Calculated properties

With r2SCAN+U, we obtain for trigonal Sn2Fe10NiBa2O22 (P-3m1, no. 164) an effective valence band density of states (300 K) of 1.7e+20 per cm³, an energy separation to the next valence band of the same spin of 0.00 eV and an absolute energy difference between the majority- and minority-spin VBMs of 0.00 eV.